compound; space group; functional; enthalpy of formation [eV/atom]
cesium indium fluoride (Cs₂InF₆); #186; r²SCAN; -2.56
barium iron rhodium oxide (Ba₂FeRhO₆); #225; r²SCAN+U; -2.09
MgRh₆SiP₃; #187; r²SCAN; -0.85
KGeBr3; P21/m; r²SCAN+rVV10; -1.16
Sc-Zn-Ga compound Sc₃Zn₂Ga₃; #63; r²SCAN; -0.59
rubidium indium neptunium oxide (Rb₂InNpO₆); #225; r²SCAN; -2.30
V-W-Cr compound VWCr; #63; r²SCAN; 0.02
cobalt manganese oxide (CoMn₂O₆); #64; r²SCAN+U+rVV10; -1.44
V5Si; Cmmm; r²SCAN; -0.28
YCd₄O(BO₃)₃; #8; r²SCAN; -2.25
Mg-Hf-Pt-Zn compound MgHfPt₄Zn₂; #123; r²SCAN; -0.86
Mo-Ni-Rh compound Mo₂NiRh₆; #12; r²SCAN; -0.16
Ra₂AmB₆O₁₂; #148; r²SCAN; -2.82
half-Heusler MgCuBi; #216; r²SCAN; -0.15
BaGaSn2; P21/m; r²SCAN; -0.51
LiBa₂AsO; #11; r²SCAN+rVV10; -1.84
rubidium actinium selenide (RbAcSe₂); #166; r²SCAN+rVV10; -2.09
TlBaPaS4; I4mm; r²SCAN+rVV10; -1.69
Ca₈As₅Br; #82; r²SCAN+rVV10; -1.52
C₁₄H₁₂CdN₄O₅S₂; #15; r²SCAN+rVV10; -0.30
Cd₂P₃I; #15; r²SCAN; -0.33
nickel indium silicide (Ni₉InSi₂); #123; r²SCAN; -0.29
potassium silver bismuth fluoride (K₂AgBiF₆); #14; r²SCAN; -2.46
Sc-In compound Sc₃In₇; #12; r²SCAN; -0.43
CdB5O7F3; Cmc21; r²SCAN; -2.61
sodium copper oxide (Na₄CuO₃); #9; r²SCAN; -1.25
lithium actinium neptunium fluoride (Li₂AcNpF₈); #82; r²SCAN+U; -3.93
Cs₂VO(P₂O₇); #62; r²SCAN+U; -2.57
sodium zinc aluminum selenide (NaZn₂AlSe₄); #121; r²SCAN+rVV10; -0.96
barium magnesium gold silicide (Ba₂MgAu₆Si); #166; r²SCAN; -0.59
C₈H₁₃NO₃; #2; r²SCAN+rVV10; -0.29
Ti5Ru6Sb; Immm; r²SCAN; -0.74